DFT results

We ran r²SCAN+D3(BJ) on W2V2S5Te3 [Cm] (-2.4% biaxial strain in the (100) plane) and found that its volume is 19.6 Å³ per atom.
We ran SevenNet-l3i5 (machine-learned potential) on GeOSe [P213, No. 198] (in the ZrOSe lattice) and found that its lowest optical phonon at the zone centre (negative if imaginary) is -187.7 cm⁻¹.